Simulation summary

* metal-ferroelectric-metal stack of (001)-oriented P4mm KNbO₃ and Rh(001) electrodes at zero bias, 17 cation planes thick, ending in NbO2, fcc Rh strained to fit the film, abrupt single-domain model, at the interface that the polarization points away from: r²SCAN+rVV10 (remark: not checked against measurements) number of contacts from film O to electrode Rh, normalized by interface area 12.7 per nm², min. contact length (film O to electrode Rh) 2.07 Å, mean contact distance d(O_film–Rh_electrode) 2.07 Å, number of contacts from film Nb to electrode Rh, normalized by interface area 25.4 per nm², min. contact length (film Nb to electrode Rh) 2.89 Å, mean contact distance d(Nb_film–Rh_electrode) 2.89 Å